First-principles data

* Fe2GeO5 [#55]: r²SCAN+U shear elastic modulus 53 GPa, modulus of elasticity in tension 141 GPa
* Ti3VRu4Os4Ge4 [#215]: GGA-PBEsol shear elastic modulus 127 GPa, modulus of elasticity in tension 329 GPa
* Fe21Ga7O40 [#2]: r²SCAN+U shear elastic modulus 68 GPa, modulus of elasticity in tension 179 GPa
* Hf2Mn4Zn3C3 [Cmcm]: r²SCAN shear elastic modulus 107 GPa, modulus of elasticity in tension 246 GPa
* LiMg2Ti4VN8 [#115]: GGA-PBEsol shear elastic modulus 176 GPa, modulus of elasticity in tension 425 GPa
* Cr3ReO8 [#164]: r²SCAN shear elastic modulus 130 GPa, modulus of elasticity in tension 316 GPa
* RbBC8 [#189]: r²SCAN+rVV10 shear elastic modulus 63 GPa, modulus of elasticity in tension 154 GPa
* NaLi4Sc6Cr3O6(CO3)10 [#1]: r²SCAN shear elastic modulus 38 GPa, modulus of elasticity in tension 97 GPa
* trititanium pentoxide (Ti3O5) [#36]: r²SCAN+U shear elastic modulus 64 GPa, modulus of elasticity in tension 172 GPa
* YZrO2N [#73]: r²SCAN shear elastic modulus 77 GPa, modulus of elasticity in tension 201 GPa
* antimony arsenide (SbAs) [#166]: r²SCAN shear elastic modulus 23 GPa, modulus of elasticity in tension 56 GPa
* magnesium orthogermanate (Mg2GeO4) [#74]: r²SCAN shear elastic modulus 83.6 GPa, modulus of elasticity in tension 214 GPa [observed: Mg2GeO4 (spinel, Fd-3m): shear modulus = 110 GPa (single crystal, 298 K)]
* Mg2(CH2O2N)(BO3) [C2]: r²SCAN+rVV10 shear elastic modulus 12 GPa, modulus of elasticity in tension 33 GPa
* KNaAg2Te2 [C2/m]: r²SCAN+rVV10 shear elastic modulus 7.4 GPa, modulus of elasticity in tension 19.6 GPa
* YV6S8 [#148]: GGA-PBEsol shear elastic modulus 26 GPa, modulus of elasticity in tension 72 GPa
* TcMn4Os5 [#123]: GGA-PBEsol shear elastic modulus 182 GPa, modulus of elasticity in tension 453 GPa